{"formula": "Pm3̄m SrTiO₃(110) (distorted by relaxation) on a 1L MoS₂ substrate", "xc": "r2SCAN+rVV10", "remark": "this method missed its lab check", "optical dielectric constant of the film's bulk crystal along the film normal": 5.65}
{"formula": "P4mm BaTiO₃(210) (distorted by relaxation) on a P6₃/mmc Ru(101̄0) substrate", "xc": "r2SCAN+rVV10", "remark": "this method missed its lab check", "optical dielectric constant of the film's bulk crystal along the film normal": 5.81}
{"formula": "P4mm BaTiO₃(210) (distorted by relaxation) on a Pm3̄m RuAl(110) substrate", "xc": "r2SCAN+rVV10", "remark": "this method missed its lab check", "optical dielectric constant of the film's bulk crystal along the film normal": 5.81}